Simulation summary

According to HSE06 (partly with r2SCAN force constants) + T-matrix and Boltzmann transport, Mn substituting for Al in w-AlN (defect conc. 1E20/cm³, zero charge, 4 unpaired e⁻, directional avg.) (remark: the same calculation in r2SCAN missed its lab check; leaves out scattering by the defect's spin or reorientation) has a phonon thermal conductivity at 200 K of 217 W/m-K, a phonon thermal conductivity at 400 K of 116 W/m-K and a phonon thermal conductivity at 600 K of 81.7 W/m-K. At the HSE06 (partly with r2SCAN force constants) + T-matrix and Boltzmann transport level, Zr substituting for C in beta-SiC (neutral, off-site Zr, vacancy–interstitial-like, defect concentration 1×10²⁰ cm⁻³) (remark: the same calculation in r2SCAN missed its lab check; may not be converged in the phonon mesh; from a small supercell, whose images affect the defect strongly) shows a phonon thermal conductivity at 200 K of 196 W/m-K, a phonon thermal conductivity at 400 K of 128 W/m-K and a phonon thermal conductivity at 600 K of 98.3 W/m-K. At the HSE06 (partly with r2SCAN force constants) + T-matrix and Boltzmann transport level, Sc substituting for Si in beta-Si3N4 (charge state -1, free-carrier scattering neglected, defect concentration 1 × 10²⁰ cm⁻³, directionally averaged) (remark: the same calculation in r2SCAN missed its lab check on dopants that give free carriers; the defect's scattering is probably a little low; this method makes the pure crystal's conductivity far too high) shows a phonon thermal conductivity at 200 K of 114 W/m-K, a phonon thermal conductivity at 400 K of 64.6 W/m-K and a phonon thermal conductivity at 600 K of 46.9 W/m-K. At the r2SCAN + T-matrix and Boltzmann transport level, an O interstitial in wurtzite GaN (space group P63mc, #186) (uncharged defects at 1E20/cm3, mean over crystal directions) (remark: this method missed its lab check; rough, as an atom is too loosely held to be harmonic) shows a phonon thermal conductivity at 200 K of 130 W/m-K, a phonon thermal conductivity at 400 K of 80.7 W/m-K and a phonon thermal conductivity at 600 K of 60.3 W/m-K. At the PBEsol (partly with r2SCAN force constants) + T-matrix and Boltzmann transport level, the O vacancy in corundum-type Ga2O3 (uncharged defects at 1E20/cm3, mean over crystal directions) (remark: the same calculation in r2SCAN missed its lab check; may not be converged in the phonon mesh; the change in the bonds probably reaches beyond the atoms calculated; a lower structure may have been missed; this charge state may not be the stable one) shows a phonon thermal conductivity at 200 K of 21.3 W/m-K, a phonon thermal conductivity at 400 K of 9.98 W/m-K and a phonon thermal conductivity at 600 K of 6.69 W/m-K. According to HSE06 (partly with r2SCAN force constants) + T-matrix and Boltzmann transport, Au on a lattice site in C (space group Fd-3m, #227) (charge state -1, 2 unpaired electrons, free-carrier scattering neglected, defect concentration 1 × 10²⁰ cm⁻³) (remark: the same calculation in r2SCAN missed its lab check on dopants that give free carriers; leaves out scattering by the defect's spin or reorientation; rough, as its spin state depends on the k-points) has a phonon thermal conductivity at 200 K of 276 W/m-K, a phonon thermal conductivity at 400 K of 337 W/m-K and a phonon thermal conductivity at 600 K of 343 W/m-K. At the r2SCAN + T-matrix and Boltzmann transport level, N substituting for As in zinc-blende GaAs (charge q = 0, n_def = 1×10²⁰ cm⁻³) (remark: this method missed its lab check) shows a phonon thermal conductivity at 200 K of 46.3 W/m-K, a phonon thermal conductivity at 400 K of 23.9 W/m-K and a phonon thermal conductivity at 600 K of 16.0 W/m-K. At the PBEsol (partly with r2SCAN force constants) + T-matrix and Boltzmann transport level, interstitial Si in BN (space group F-43m) (neutral, 1e20 defects/cm³) (remark: the same calculation in r2SCAN missed its lab check; from a small supercell, whose images affect the defect strongly) shows a phonon thermal conductivity at 200 K of 319 W/m-K, a phonon thermal conductivity at 400 K of 214 W/m-K and a phonon thermal conductivity at 600 K of 193 W/m-K. At the PBEsol (partly with r2SCAN force constants) + T-matrix and Boltzmann transport level, Be on a lattice site in diamond cubic Si (q = -2, defect density 1×10²⁰ cm⁻³, without phonon-carrier scattering) (remark: the same calculation in r2SCAN missed its lab check on dopants that give free carriers) shows a phonon thermal conductivity at 200 K of 178 W/m-K, a phonon thermal conductivity at 400 K of 78.0 W/m-K and a phonon thermal conductivity at 600 K of 49.6 W/m-K. According to HSE06 (partly with r2SCAN force constants) + T-matrix and Boltzmann transport, interstitial Ni in zinc-blende BP (space group F-43m) (neutral, 1e20 defects/cm³) (remark: the same calculation in r2SCAN missed its lab check) has a phonon thermal conductivity at 200 K of 339 W/m-K, a phonon thermal conductivity at 400 K of 187 W/m-K and a phonon thermal conductivity at 600 K of 133 W/m-K. According to r2SCAN + T-matrix and Boltzmann transport, Co substituting for Ga in ZnInGaO4 (space group R3m, #160) (ordered model, q = 0, 2 unpaired e⁻, defect density 1e20 cm⁻³, orientational average) (remark: this method missed its lab check; leaves out scattering by the defect's spin or reorientation; the real, disordered material conducts heat much less well) has a phonon thermal conductivity at 200 K of 42.3 W/m-K, a phonon thermal conductivity at 400 K of 17.0 W/m-K and a phonon thermal conductivity at 600 K of 10.7 W/m-K. According to HSE06 (partly with r2SCAN force constants) + T-matrix and Boltzmann transport, Sc on Sn's site in rutile SnO2 (space group P42/mnm) (charge -1, no free-carrier scattering, 1e20 defects/cm³, averaged over directions) (remark: the same calculation in r2SCAN missed its lab check on dopants that give free carriers; the defect's scattering is probably a little low) has a phonon thermal conductivity at 200 K of 68.0 W/m-K, a phonon thermal conductivity at 400 K of 30.9 W/m-K and a phonon thermal conductivity at 600 K of 19.9 W/m-K. According to r2SCAN + T-matrix and Boltzmann transport, Pb on In's site in zinc-blende InP (space group F-43m) (charge +1, no free-carrier scattering, 1e20 defects/cm³) (remark: this method missed its lab check on dopants that give free carriers; the defect's scattering is probably a little low) has a phonon thermal conductivity at 200 K of 40.0 W/m-K, a phonon thermal conductivity at 400 K of 22.2 W/m-K and a phonon thermal conductivity at 600 K of 15.1 W/m-K. According to HSE06 (partly with r2SCAN force constants) + T-matrix and Boltzmann transport, C substituting for O in α-Al2O3 (1E20 defects/cm3 of charge +4, C shifted off its lattice site (interstitial-like, adjacent vacancy), no phonon scattering by carriers, direction-averaged) (remark: the same calculation in r2SCAN missed its lab check on dopants that give free carriers; the defect's scattering is probably a little low) has a phonon thermal conductivity at 200 K of 38.5 W/m-K, a phonon thermal conductivity at 400 K of 18.7 W/m-K and a phonon thermal conductivity at 600 K of 13.3 W/m-K. According to PBEsol (partly with r2SCAN force constants) + T-matrix and Boltzmann transport, Ru on Al's site in zinc-blende AlAs (space group F-43m) (charge +1, no free-carrier scattering, 1e20 defects/cm³) (remark: the same calculation in r2SCAN missed its lab check on dopants that give free carriers; the defect's scattering is probably a little low) has a phonon thermal conductivity at 200 K of 51.9 W/m-K, a phonon thermal conductivity at 400 K of 28.8 W/m-K and a phonon thermal conductivity at 600 K of 19.8 W/m-K.